Computed values

We ran HSE06 on GeCu2O4 (Fddd) (+1% biaxial strain in the (110) plane) and found that its total magnetic moment per atom is 0.0 μB per atom. We ran HSE06 on orthorhombic AlCoIrTi (Pmmm, orthorhombic) (constrained to the TiCoNiAl lattice) and found that its total magnetic moment per atom is 0.2 μB per atom. When Fe2CoPtNi2 (P4mm) (-2.4% biaxial strain in the (110) plane, other dimensions held) is calculated with PBEsol, the total magnetic moment per atom is 1.4 μB per atom. When rhombohedral CrRbS2 (R3m, rhombohedral) (-1% (10-10) biaxial strain) is calculated with PBEsol0, the total magnetic moment per atom is 0.8 μB per atom. We ran HSE06 on tetragonal MnSe2Zn (P-4m2, tetragonal) (remark: not the ground state) and found that its total magnetic moment per atom is 1.2 μB per atom. Measurements on BiFeO3 (perovskite) find a saturation moment per atom of 0.01 μB (in a saturating field, 5 K, weak ferromagnetism of canted antiferromagnet, epitaxial film, SQUID magnetometry). We ran DD-PBE0 on rhombohedral bismuth ferrite (R3c, rhombohedral) (uniaxially strained by -1.5% along [0001]) and found that its total magnetic moment per atom is 0.0 μB per atom. When unstrained MnPt3 (Cu3Au type, Pm-3m) is measured, the saturation moment per atom is 1.03 μB (77 K). We ran PBEsol+SOC on L12 MnPt3 (-1.6% (110) biaxial strain) and found that its total magnetic moment per atom is 1.0 μB per atom. When tetragonal FeMn2Ti3 (P4/mmm, tetragonal) (+1.5% (001) biaxial strain) is calculated with LDA, the total magnetic moment per atom is 0.0 μB per atom.